| formula | system | method | remark | change in the ferromagnetic slab's spin moment on coating [μB per molecule] |
|---|---|---|---|---|
| pristine Co(0001) | ordered monolayer of the carboxylic acid C13H26O2 (R-COOH → RCOO* + ½ H2, R = dodecyl), 5.44 molecules per nm², 2 per cell | r2SCAN+rVV10 on rev-vdW-DF2 geometries | not checked against measurements; uncertain by about 0.2 μB | 0.2 |